Simulation summary

Q: What does HSE06 give for TiNiPd2 [P4/mmm, No. 123] (at 9 GPa)?
A: The theoretical band gap is 0.0 eV.

Task: estimate the LDA+U result for Cu2SnSiO6 [Pmm2, No. 25] (remark: not the ground state).
Answer: me* 1.50 m_0

Q: What does HSE06 give for Zr3CuAl3Sn2 [P-62m] (on the lattice of Zr3CuAl3Ge2)?
A: The theoretical band gap is 0.0 eV.

Q: What does PET-OMAD-S (machine-learned potential) give for Ga6Sb3Se2S [C2/m, No. 12]?
A: The formation energy per atom is -0.1 eV per atom.

Task: estimate the SCAN+rVV10 result for Au2ZnGeTe4 [I-4, No. 82].
Answer: volume per atom 29 Å^3/atom

Q: What does PBEsol give for Lu2Te3 (lutetium(III) telluride) [P2_1/m, No. 11]?
A: The lowest Γ-point phonon frequency excluding acoustic modes (imaginary reported as negative) is 37.66 cm-1.

Q: What does GAM give for SiGe [R3, No. 146] (at 5 GPa)?
A: The volume per atom is 19 Å^3/atom.

Q: What does r2SCAN+rVV10 give for Pb4CGe3 [P3m1, No. 156]?
A: The volume per atom is 27 Å^3/atom.

Task: estimate the PBEsol result for Hf3N4 [C2/m] (-0.75% biaxial strain in the (001) plane) (remark: doubtful).
Answer: static dielectric constant 41
In the lab, Hf3N4 (amorphous) shows a static permittivity of 30 (film, grown by atomic layer deposition).

Task: estimate the SG4 result for Al3PAs2 [I-4m2] (+1% biaxial strain in the (001) plane).
Answer: strain energy 1.444 meV per atom and mean in-plane stress σ∥ (positive = tensile) 1.076 GPa

Q: What does SCAN give for MgPtPdGe [Pmmm, No. 47]?
A: The volume per atom is 15 Å^3/atom.

Task: estimate the SevenNet-0 (machine-learned potential) result for NiPtBi2 [P-3m1].
Answer: lowest Γ-point phonon frequency excluding acoustic modes (imaginary reported as negative) 70.05 cm-1

Q: What does PBEsol give for Lu2PdAg [P4/mmm, No. 123] (+1.5% uniaxial strain along [110])?
A: The theoretical band gap is 0.0 eV.

Task: estimate the HSE06 result for K2YO6I [Fm-3m, No. 225] (+1% biaxial strain in the (001) plane).
Answer: theoretical band gap 4.3 eV

Task: estimate the r2SCAN result for TiMoNiAu [P4mm, No. 99].
Answer: density 11.17 g cm⁻³, average nearest-neighbour interatomic distance 2.636 angstrom, lattice parameter a 3.184 angstrom, cell length c 5.857 angstrom and ⟨dNN⟩ (Mo site, 14-fold coordination) 2.843 angstrom

Task: estimate the HSE06 result for Cd5SeTe4 [R3m, No. 160] (-3% biaxial strain in the (0001) plane).
Answer: lattice parameter a 4.446 angstrom, cell length c 57.46 angstrom, density 5.831 g cm⁻³, average nearest-neighbour interatomic distance 2.754 angstrom, minimum first-shell distance around Te 2.790 angstrom and longest Te–X distance (X = first-shell neighbor) 2.835 angstrom